Computed values

[r²SCAN] Ca3Au2AgIn3 [P-62m], (10-10) surface, 13.7 Å film (remark: doubtful): mean density of states in a window of roughly ±0.2 eV centred on EF = 0.449 states/eV per atom
[PBEsol] BaCa2MgSe4 [Cmcm]: bulk modulus = 44 GPa
[PBEsol+DMFT] Fe8N [I4/mmm]: largest persistent d-electron local moment in the paramagnet = 2.314 μ_B, max. d-shell μ_inst = 2.635 μ_B
[r2SCAN+rVV10] SrPdAg4 [#216], neutral antisite Ag on the Pd sublattice, periodic cell with 24 atoms: mean density of states in a window of roughly ±0.4 eV centred on EF = 0.280 states/eV per atom
[HSEsol] CoSn2 [#140], substitutional Fe impurity at the Co site, 1 out of 8: mean density of states in a window of roughly ±0.4 eV centred on EF = 0.302 states/eV per atom
[PBEsol] Y2AgCu4Ga3 [#21], substitutional Si impurity at the Ga site (4-fold site), 1 out of 9: mean density of states in a window of roughly ±0.4 eV centred on EF = 0.527 states/eV per atom
[HSE06] Hf2CoAl8 [#123], neutral Al vacancy (site 3 of 3), periodic cell with 33 atoms: mean density of states in a window of roughly ±0.4 eV centred on EF = 0.294 states/eV per atom
[BEEF-vdW] Rh2InSi [#123], substitutional Sn impurity at the In site, 1 out of 8 (remark: doubtful: it includes the strain energy of another functional's geometry): energy of substitution = 0.41 eV
[r²SCAN] NiSi [#59], substitutional Co impurity at the Si site, 25% Co doping: mean density of states in a window of roughly ±0.4 eV centred on EF = 0.733 states/eV per atom
[PBEsol] Ni3Sb2As2 [#14]: mean density of states in a window of roughly ±0.4 eV centred on EF = 0.509 states/eV per atom
[r²SCAN] MgHg3SeTe3 [R3m], (11-20) surface, 9.1 Å film: conduction band minimum below the vacuum level = 4.18 eV
[r²SCAN] Na3LuCl6 [#146], neutral Cl vacancy (site 1 of 2), periodic cell with 30 atoms: cell spin magnetic moment = 1 μ_B, max. atomic spin moment ms = 0.122 μ_B